Calculated properties

1. Ru(acac)2(CO) adsorbed on Al/Ru-terminated RuAl(110), acac: acetylacetonate: rev-vdW-DF2 d_max(Ru-O) within the adsorbate 2.28 Å, d_max(C-O) within the adsorbate 1.42 Å, intramolecular Ru–C bond length of the adsorbed species 2.09 Å